Calculated properties

β-Ga2O3 (C2/m) with V on 8.33% of the Ga sites (3.2×10²¹ cm⁻³), periodic array of neutral dopants, site beside 6 O, at the undoped r2SCAN lattice, no spin-orbit coupling; HSE06 on r2SCAN geometries (remark: not checked against measurements); average energy above EV of the second-lowest majority-spin V d-derived level in the CB 7.22 eV; lower band edge of the next-to-lowest majority-spin V d level inside the conduction band, above EV 6.61 eV; upper band edge of the 2nd-lowest V d level (majority spin) in the CB above the VB edge 7.67 eV; filling fraction of the second-lowest V d level in the conduction band for the majority spin 0.0 %; V-projected weight of the second-lowest majority-spin V d level within the conduction band 58 %